{"formula": "amorphous Si0.77B0.18C0.05 (density 2.479 g/cm³)", "xc": "r2SCAN+rVV10", "remark": "a learned potential made the glass", "κ_min (Cahill-Pohl, 300 K) [W m⁻¹ K⁻¹]": 1.2, "high-temperature amorphous limit of thermal conductivity (Cahill–Pohl) [W m⁻¹ K⁻¹]": 1.5, "longitudinal sound speed cL [km/s]": 8.24, "shear-wave velocity VS [km/s]": 4.67}
{"formula": "amorphous Si39Te61", "xc": "r2SCAN+rVV10", "remark": "a learned potential made the glass; its conductivities tend to be high", "κ_min (Cahill-Pohl, 300 K) [W m⁻¹ K⁻¹]": 0.28, "high-temperature amorphous limit of thermal conductivity (Cahill–Pohl) [W m⁻¹ K⁻¹]": 0.28, "longitudinal sound speed cL [km/s]": 2.51, "shear-wave velocity VS [km/s]": 1.41}